Ti(NH2)Cl2 adsorbed on N/Ti-terminated TiN(100) was studied in rev-vdW-DF2, where its N-H bond length within the adsorbate equals 1.02 Å.
Within rev-vdW-DF2, Mo(NH)(OH)Cl on β-Mo2N(001) with both Mo and N atoms in the terminating layer is found to have a N-H bond length within the adsorbate of 1.02 Å, a Mo-O bond length within the adsorbate of 2.05 Å and a O-H bond length within the adsorbate of 0.98 Å.